DFT results

We ran r2SCAN+rVV10 on the reaction MeOH → OMe* + H* (dissociative adsorption) on bare siloxane-terminated α-quartz SiO$_2$(0001) (1.44 nm² cell) (remark: one edge is a state of the slab's back) and found that its E$_{HOMO}$ (slab, vs. vacuum, before reaction) is -8.78 eV and its slab LUMO energy relative to vacuum before the reaction step is -2.26 eV.
When the reaction O-H* + WF6 → O-WF5* + HF (first ligand exchange) on hydroxylated α-Al2O3(0001), with 15.3 bridging OH per nm² (1.37 nm² cell) is calculated with rev-vdW-DF2//r2SCAN+rVV10 (remark: not checked against measurements), the E$_{ads}$ of the unreacted molecule (negative = bound) is -0.64 eV, the ΔE$_{rxn}$ from the separated reactants to the separated products is -0.44 eV, the best-site reaction energy including product desorption, from separated reactants to separated products (best of the sites found) is -0.48 eV, the ΔE$_{rxn}$ from the separated reactants to the adsorbed products, prior to desorption is -1.12 eV and the desorption energy of the gaseous product is 0.68 eV.
We ran ωB97X-D3(BJ) on gaseous Zn(SH)2⁻ (doublet, anion of: bis(sulfanyl)zinc) and found that its zinc–sulfur distance (centre to ligand) is 2.313 Å and its S–Zn–S angle is 115 degrees.
When gaseous ZnCl(NEtMe) (name: chloro(ethylmethylamido)zinc) is calculated with binary-encounter-Bethe (BEB) theory on Hartree-Fock orbitals with an ωB97M-V threshold (remark: not checked against measurements), the electron-impact total ionization cross section (TICS) at 50 eV is 14.8 Å², the electron-impact total ionization cross section (TICS) at 70 eV is 15.8 Å², the electron-impact total ionization cross section (TICS) at 100 eV is 15.6 Å², the electron-impact total ionization cross section (TICS) at 200 eV is 12.7 Å², the electron-impact total ionization cross section (TICS) at 500 eV is 7.74 Å² and the electron-impact total ionization cross section (TICS) at 1000 eV is 4.81 Å².
We ran HSE on V$_{\mathrm{Ga}}$-Si$_{\mathrm{Ga}}$ in beta-Ga$_2$O$_3$ (charge -1, spin 1/2, on the Ga site with 4 O at a mean 1.84 Å and the Ga site with 4 O at a mean 1.84 Å, about Cs symmetry, nucleus: Ga with 6 O at 1.91 to 2.12 Å, 2.01 Å from the atom with the most spin) (remark: this charge is never the stable one) and found that its ⁶⁹Ga quadrupole coupling constant is 11.4 MHz, its quadrupolar asymmetry parameter η$_Q$ is 0.61, its Voronoi atomic spin population ρ is -0.007 electrons, its spin-up minus spin-down s occupation in the atom's PAW sphere is -0.005 electrons, its net p-electron spin within the atom's projector augmented-wave sphere is -0.006 electrons and its atomic d spin population ρ$_d$ (PAW sphere) is 0.001 electrons.
We ran rev-vdW-DF2//r2SCAN+rVV10 on the reaction N-H* + SiMe3(NMe2) → N-SiMe3* + HNMe2 (first ligand exchange) on GaN(10$\bar{1}$0) passivated with NH$_2$ on Ga and H on N, one on each top-layer atom (0.99 nm² cell) (remark: not checked against measurements) and found that its E$_{ads}$ of the unreacted molecule (negative = bound) is -0.51 eV, its ΔE$_{rxn}$ from the separated reactants to the separated products is -0.16 eV, its ΔE$_{rxn}$ from the separated reactants to the adsorbed products, prior to desorption is -0.53 eV and its desorption energy of the gaseous product is 0.37 eV.
We ran r²SCAN on a La$_{\mathrm{Nb}}$ center in ferroelectric LiNbO$_3$ and found that its r$_{min}$(La–O), charge state q = +4 is 2.23 Å, its La displacement from the ideal lattice site, charge state +4 is 0.43 Å, its r$_{min}$(La–O), charge state q = +2 is 2.23 Å, its La displacement from the ideal lattice site, charge state +2 is 0.26 Å, its r$_{min}$(La–O), charge state q = -2 is 2.23 Å and its La displacement from the ideal lattice site, charge state -2 is 0.19 Å.
We ran HSE on a Zn$_{\mathrm{Al}}$ center in zinc-blende AlAs (F$\bar{4}$3m) (charge -1) and found that its Zn–As interatomic distance (4 closest As neighbours) is 2.46 Å and its force constant k of the Zn–As stretch (4 nearest As atoms) is 4.4 eV/Å².
When H interstitial in amorphous In-Ga-O (In:Ga = 1:1) (180-atom sample no. 3) is calculated with DD-PBE0 + transition-state theory with r2SCAN prefactors (remark: a learned potential made the glass; the activation energy is too high, to judge by measurements), the log₁₀ D$_q$ (cm² s⁻¹), q = +1, at 100 °C is -20.1, the log₁₀ D$_q$ (cm² s⁻¹), q = +1, at 200 °C is -15.9, the log₁₀ D$_q$ (cm² s⁻¹), q = +1, at 300 °C is -13.3 and the log₁₀ D$_q$ (cm² s⁻¹), q = +1, at 400 °C is -11.4.
When vacancy-compensated Lu-doped Pca2₁ HfO$_2$, Lu on 6.25% of cation sites and vacancies on 1.56% of O sites (stress-free, one quasi-random Hf30Lu2O63 cell, uniform polarization reversal with the polar and spacer layers swapping roles) is calculated with GGA-PBEsol (remark: the same calculation in r2SCAN+rVV10 missed its lab check; another path to the same state is lower; real films switch at far lower fields), the intrinsic coercive field for forward switching, from the steepest slope of the energy path is 17.0 MV/cm and the homogeneous-switching coercive field from the path's steepest slope, backward is 14.8 MV/cm.
When Ge-doped InAs (F-43m, 6.25% of In sites substituted, 1.1×10²¹ cm⁻³) (periodic array of neutral dopants, at the undoped r2SCAN+rVV10 lattice, no spin-orbit coupling) is calculated with TASK on r2SCAN geometries (remark: not checked against measurements), the dopant scattering strength for electrons 1.19 eV from the band edge at scattering vector 1.03 Å⁻¹, as rms matrix element times cell volume is 140 eV Å³.
When one magnesium atom on an unsupported 1H-MoSe$_2$ monolayer with two neighbouring columns of selenium removed is calculated with HSE06+rVV10 on r2SCAN+rVV10 geometries (remark: the same calculation in r2SCAN+rVV10 missed its lab check), the −ΔE$_{ads}$ at the most stable site, relative to the free atom is 2.44 eV, the saddle-point energy for permeation relative to the free atom is -2.12 eV, the lowest-energy-site energy with respect to an adatom on the pristine monolayer is -2.05 eV and the energy difference between the penetration transition state and an adatom on the pristine sheet, positive if the transition state is higher is -1.73 eV.
When HCN(ads) on C-precovered Ir(111) with an C areal density of 3.9 × 10^14 cm⁻² (1.03 nm² cell) is calculated with rev-vdW-DF2 (remark: the search may have missed a lower arrangement of the layer), the Bader charge on the adsorbate (net) is -0.01 e, the change in work function due to adsorption is -1.19 eV and the maximum harmonic vibrational wavenumber of the adsorbate is 3368 cm-1.
When polar orthorhombic (Pca21) Hf0.5Zr0.5O2 with Sr on 3.12% of the cation sites and compensating vacancies on 1.56% of the O sites ((111) film at +3% biaxial strain, one quasi-random Zr16Hf15SrO63 cell, single domain, axis 1 the long one and 3 along the polarization as counted from fluorite) is calculated with r2SCAN+rVV10 (remark: functionals disagree widely), the frozen-ion piezoelectric stress coefficient e33 is 0.56 C m⁻² and the internal-strain contribution to the piezoelectric constant e33 is -2.14 C m⁻².
When the reaction [C2H5S]* + HfCl4 → Cl* + [C2H5S]HfCl3 at a full inhibitor layer of ethanethiol (bound by EtSH + OH* → C2H5S* + H2O; 3.3 per nm²), less one molecule per cell, on amorphous HfO$_2$ with 6.7 OH per 100 Å² of surface (1.19 nm² cell, gas at 10 Pa) is calculated with transition-state theory on r2SCAN+rVV10 (remark: not checked against measurements; in the adsorbed product the ligand only bridges to the surface; one patch of a glass that a learned potential made; with estimated vibrations), the Arrhenius activation energy for desorption of the gaseous product at 250 °C is 1.59 eV, the log10 of the frequency factor for desorption of the gaseous product in s⁻¹ at 250 °C is 20.0 and the base-10 logarithm of the product desorption rate constant in s⁻¹ at 250 °C is 4.7.
We ran DFT-LDA on ZrO$_2$ (polar orthorhombic, No. 29) doped with Ga and Nb on 3.12% and 3.12% of the cation sites respectively (stress-free, one quasi-random Zr30GaNbO64 cell, uniform polarization reversal through the tetragonal structure) (remark: the same calculation in r2SCAN+rVV10 missed its lab check; real films switch at far lower fields) and found that its intrinsic coercive field for forward switching, from the steepest slope of the energy path is 7.9 MV/cm and its homogeneous-switching coercive field from the path's steepest slope, backward is 8.5 MV/cm.